First-principles data

Co2Pd2Ni(110) surface in I4mm, No. 107, slab thickness = 7.4 Å | DFT-PBEsol | density of states N(E) averaged over approximately EF ± 0.2 eV: 1.229 states/eV per atom | spin polarization P close to the Fermi level: -62.61 % | max. atomic spin moment ms: 1.976 Bohr magnetons
LaAlSi2(11-20) surface in P-3m1, No. 164, slab thickness = 10.4 Å | DFT-r2SCAN | mean nearest-neighbour distance: 2.607 Å | height difference between the highest and lowest nuclei in the film: 8.662 Å | minimum interatomic distance: 2.367 Å